isolated slab with 5 metal-atom layers built from bulk P42/nmc HfO$_2$ in the (101) orientation, 1 adsorbed NH$_3$ per face per 45 Å² surface unit cell, indices based on a 3.6 × 3.6 × 5.2 Å unit cell
functional: r²SCAN+rVV10
remark: not checked against measurements; it may have no barrier to the lower form; only metastable
average bond distance in metal layer 1 counting inward from the surface (mean of top and bottom): 2.124 Å
average bond distance in metal layer 2 counting inward from the surface (mean of top and bottom): 2.134 Å
average bond distance in metal layer 3 counting inward from the surface (mean of top and bottom): 2.143 Å